DFT results

amorphous InGaZnO4 with 6.9 OH per nm², Si atom (in C2H6Si; bonded to 2 C, and to 2 O of the surface) of the adsorbed product of the step O-H* + O-SiMe2(NMe2)* → (O)2SiMe2* + HNMe2 (earlier: SiMe2(NMe2)2 binds at O-H and loses NMe2 as HNMe2), coverage 0.86 per nm²
functional: PBEsol ΔSCF on r2SCAN+rVV10 geometries
remark: not checked against measurements; one small patch, and a learned potential made the glass; the surface is metastable, as it has a lower form; the product may have lower forms
silicon 2p3/2 binding energy minus that of silicon bonded to 2 nitrogen and 2 carbon atoms in gaseous SiMe2(NMe2)2: -0.45 eV

OH-terminated α-cristobalite SiO2(101) bearing 4.9 single Si–OH groups per square nanometer, Ta atom (in C10H31N5Ta; bonded to 5 N, and to O of the surface) of reacted Ta(NMe2)5 (turned into C10H31N5Ta (with H from the slab, on O)), coverage 0.61 per nm²
functional: HSE06 ΔSCF on r2SCAN+rVV10 geometries
remark: its lab check passed, but had no case like this; its calibration, in a metal, may not carry over; other products may be lower; less sure for a transition metal in a compound
Ta 4f7/2 core-level binding energy (CLBE, from the surface's pre-adsorption vacuum level, aligned to one measured peak): 30.43 eV

SnO2 in the amorphous state, reaction Sn-O + HF → Sn-F + H-O of one molecule with one Sn-O bond, at one 2.25 Å bond picked as typical, with the attacked Sn bonded to 6 O, and the leaving O to 3 Sn at angles of 106° and 118° to the bond
functional: PBE0-D3(BJ) on r2SCAN+rVV10 geometries
remark: the same calculation in r2SCAN+rVV10 missed its lab check on reaction energies; a learned potential made the glass; other bonds change too; the search is unsure in glasses with a metal; the molecule splits at another bond first
overall reaction energy from the free gas molecule and guest-free glass to the product (negative if downhill): 0.49 eV

baddeleyite-type hafnia, nitrogen on the oxygen site (N_O), on the O site with 3 Hf neighbours at a mean 2.08 Å, net spin 0 μB at charge +5 and 1 μB at charge +4
functional: DD-r2SCAN
remark: it has rearranged away from the named sites; an unsure charge correction; such values missed their lab check
vertical emission energy for recombination of a conduction band electron with the defect in charge state +5: 4.27 eV

S on Se's site in free-standing monolayer 1T-ZrSe2
functional: rev-vdW-DF2
remark: a lower bound, as the guest's own compounds aren't counted; not checked against measurements
formation energy of the neutral defect (Zr-rich, S from α-S): -2.36 eV
formation energy of the neutral defect (Se-rich, S from α-S): -0.42 eV

amorphous InGaO_x (In/Ga = 1/2), In atom (bonded to 5 O at 2.02 to 2.18 Å), defect-free, quenched sample 1
functional: LAK on r2SCAN geometries
remark: such values missed their lab check, which had only other elements; a learned potential made the glass
indium-115 quadrupolar coupling C_Q: 170 MHz

EtOH adsorbed on a free monolayer of MoS2, with one top S in 16 missing, coverage 0.72 per nm², intact
functional: RPBE-D3//r2SCAN+rVV10
remark: not checked against measurements
electronic adsorption energy ΔE_ads, exothermic negative: -0.35 eV

stack of MoSe2, WSe2 and WSe2 (bottom to top) in AbA BcB CaC stacking, sites lettered from the bottom, anions in capitals, strained to a common lattice
functional: DFT-LDA
remark: not checked against measurements; the LDA lacks long-range dispersion
binding energy per interface between layers: 12.54 meV/Å²

protolytic equilibrium [NbO(C2O4)(OH)(H2O)2] ⇌ [NbO(C2O4)(OH)2(H2O)]⁻ + H⁺ in aqueous medium, ligand, in any protonation state: oxalate
functional: ωB97M-V/SMD//B3LYP-D4 with no outer waters and a literature proton hydration energy
remark: this method missed its lab check; the method's mean absolute error on like measurements is 4.1 log units
pK_a at 25 °C: -4.4
standard Gibbs free energy of reaction at 25 °C: -24.9 kJ mol⁻¹

a single Ti adatom on monolayer WSe2, unreacted with the surface
functional: HSE06+D3(BJ)//r2SCAN+rVV10
remark: the same calculation in r2SCAN+rVV10 missed its lab check
adatom adsorption energy vs. free atom, sign chosen so that positive means bound: 1.54 eV

gas-phase ion-pair formation e⁻ + ZnEt2(OH2) → ZnEt(OH2)⁺ + C2H5⁻ + e⁻
functional: r2SCAN-D4//ωB97X-D3(BJ)
remark: not checked against measurements
reaction threshold energy from thermochemistry at 0 K: 8.63 eV

Mo(110), with half a layer of O in threefold hollows (2×1), F atom (bonded to 3 Mo of the surface) of the adsorbed product of the step WF6 → WF5* + F*, coverage 0.89 per nm²
functional: RPBE ΔSCF on r2SCAN+rVV10 geometries
remark: its lab check passed, but had no case like this; the product may have lower forms
EB(F 1s) (EF = 0, calibrated to one experimental line): 684.33 eV

hydroxylated monoclinic ZrO2 (-111) facet with 4.5 μ-OH groups per nm², surface Zr atom (bonded to 6 O, and to O of the adsorbate; 1.8 Å below the adsorbate-free surface's top heavy atom) beside the adsorbed product of the step OH* + MeSO3H → O3SMe* + H2O, coverage 0.75 per nm²
functional: PBEsol ΔSCF on r2SCAN+rVV10 geometries
remark: its lab check passed, but had no case like this; its calibration, in a metal, may not carry over; the product may have lower forms; less sure for a transition metal in a compound
Zr 3d5/2 core-level binding energy (CLBE, from the surface's pre-adsorption vacuum level, aligned to one measured peak): 186.00 eV

platinum antimonide (Pt3Sb) [I4/mmm, No. 139], r2SCAN structure
functional: PBEsol + Boltzmann transport with a constant relaxation time
remark: the same calculation in r2SCAN missed its lab check on Hall coefficients for a constant mean free path; so anisotropic that a polycrystal's value can lie far from the mean
initial slope dρ_H/dB of the ordinary Hall resistivity for B ∥ a at 295 K (negative if electron-like): 18.8 ×10⁻¹⁰ m³/C
295 K low-field ordinary Hall coefficient (B along c, electrons negative, holes positive): 21.1 ×10⁻¹⁰ m³/C
directionally averaged low-field Hall coefficient R0 at T = 295 K: 19.5 ×10⁻¹⁰ m³/C

Pt_4 on TiN(111) whose next N layer is fully replaced by O, lowest form found, unreacted with the surface
functional: DFT (PBEsol)
remark: the same calculation in r2SCAN+rVV10 missed its lab check; a larger cell may hold a lower, longer shape; rests on an intact structure that is metastable against reacting with the surface; an idealized termination
binding energy per atom relative to isolated adatoms (positive = bound): 1.85 eV
detachment energy of one atom to an isolated adatom: 2.53 eV
E_form per atom (vs. bulk metal): 2.53 eV
fragmentation energy into adsorbed clusters of 2 and 2 atoms: 3.98 eV

the aqueous cleavage of the V-O bond of VO(OH)2-OVO(OH)2 (a cluster model of V2O5) by HF2⁻, 3 further explicit waters, etchant at 1 mol/L, a path on which the metal first binds the new group
functional: ωB97M-V/SMD//B3LYP-D4
remark: this method missed its lab check; the change with temperature is unreliable; the metal has fewer neighbors than in many solids, so may react far more easily than its film; the metal may hold too few waters; ωB97M-V's barriers on metals are below measured ones; forms with a further bridge, which can be much lower, were left out
Gibbs energy of activation at 80 °C taken as the largest increase from the reactants or any preceding minimum: 55.6 kJ mol⁻¹
base-10 logarithm of the per-bond Eyring rate in s⁻¹ at 80 °C and an etchant concentration of 1 mol L⁻¹: 4.6

niobium monocarbide (NbC) [Fm-3m, No. 225]
functional: r2SCAN meta-GGA
Bader charge of Nb (on the site beside 6 C): 1.82 e
Bader charge of C (on the site beside 6 Nb): -1.82 e

SiMe3(OH) adsorbed on Ir(111), with a quarter layer of O in fcc hollows (2×2), coverage 0.98 per nm², intact
functional: rev-vdW-DF2
remark: not checked against measurements
electronic adsorption energy ΔE_ads, exothermic negative: -1.01 eV

the reaction CH3C(CH2)CH3* → CH3C(CH2)CH2* + H* on Si-terminated tetragonal MoSi2(112)
functional: rev-vdW-DF2
remark: not checked against measurements
reaction energy E_rxn, non-interacting separate adsorbates: -0.22 eV

wurtzite AlN [P63mc], interstitial N, charge +1, spin 1, about Cs symmetry, nucleus: Al with 4 N at 1.90 to 1.91 Å, 2.77 Å from the atom with the most spin
functional: PBEsol on HSE06 geometries
remark: the isotropic part lacks core polarization
a_iso(²⁷Al): -1.31 MHz
axial hyperfine coupling constant b of ²⁷Al with A∥ = a + 2b: 0.57 MHz

amorphous mixed oxide of indium, gallium and zinc in the atomic proportions 2:1:3, Ga atom (neighbours O at 1.81, 1.86, 2.09 and 2.10 Å; nearest metal Zn at 2.92 Å; 1.85 Å from the defect) with the most spin in its sphere at an O vacancy (charge +1; the missing O was bonded to 2 In, 1 Ga and 1 Zn; nearest metals Ga at 1.8 Å, In at 2.3 Å, In at 2.4 Å, Zn at 2.5 Å and Ga at 3.2 Å)
functional: r2SCAN meta-GGA
remark: a learned potential made the glass; it may ionize in a larger cell; this form is never the stable one in HSE06
integrated s spin density within the atom's PAW sphere: 0.052 electrons
p spin population ρp inside the atom's PAW sphere: 0.050 electrons
l = 2 spin population in the atom's PAW augmentation sphere: 0.010 electrons

HNEtMe adsorbed on bare RuAl(110), coverage 1.00 per nm², intact
functional: vdW-DF2
shortest N_ads–Ru_surf bond distance: 2.44 Å

gas-phase dissociative electron attachment e⁻ + TaCl2(OMe) → TaCl(OMe) + Cl⁻
functional: PBE0-D3(BJ)//ωB97X-D3(BJ)
remark: not checked against measurements; a ground state's spin is unsure
reaction threshold energy from thermochemistry at 0 K: 1.23 eV

amorphous InGaO_x (In/Ga = 1/1), O atom (bonded to 3 Ga at 1.83 to 1.94 Å), defect-free, quenched sample 2
functional: r2SCAN meta-GGA
remark: such values missed their lab check; a learned potential made the glass
¹⁷O NMR quadrupolar coupling parameter C_Q: 5.43 MHz
EFG tensor asymmetry: 0.32